Simulation summary

| compound | functional | result |
|---|---|---|
| Sr₃SiO(010) (Pnma)/BaSiF₆(101̄0) (R3̄m) heterointerface | r2SCAN+rVV10 with HSE06 band edges | valence-band offset (Sr₃SiO minus BaSiF₆) 7.93 eV; conduction-band offset (Sr₃SiO minus BaSiF₆) -1.71 eV |
| Be₂C(111) (Fm3̄m) covered by SiC(111)A (F4̄3m), lattice match 2 | r2SCAN+rVV10 | ideal work of separation (W_sep) 4.16 J/m²; shortest interfacial contact distance 1.80 Å; interfacial dipole energy 0.900 eV |